Lu6WO12 [R-3]; r²SCAN; optical dielectric constant calculated with r2SCAN: 4.39
BaZnAsF [P4/nmm]; r²SCAN; optical dielectric constant calculated with r2SCAN: 6.95
NaCuZrSe3 [Pnma]; r²SCAN; optical dielectric constant calculated with r2SCAN: 8.11
Mg3(BO3)F3 [P63/m]; r²SCAN; optical dielectric constant calculated with r2SCAN: 2.27
Bi2Al4O9 [Pbam]; r²SCAN; optical dielectric constant calculated with r2SCAN: 3.95
Sr4Zr3TiO12 [P-1]; r²SCAN; optical dielectric constant calculated with r2SCAN: 4.54
SrGe6N8 [Imm2]; r²SCAN; optical dielectric constant calculated with r2SCAN: 5.01
B3 beryllium sulfide; r²SCAN; optical dielectric constant calculated with r2SCAN: 4.94
Al2SnO5 [P-1]; r²SCAN; optical dielectric constant calculated with r2SCAN: 3.48
Au4(SO4)Te [P213]; r²SCAN; optical dielectric constant calculated with r2SCAN: 10.52
Cs2K2OI2 [I4/mmm]; r²SCAN; optical dielectric constant calculated with r2SCAN: 2.87
Na2MgGeO4 [Pc]; r²SCAN; optical dielectric constant calculated with r2SCAN: 2.59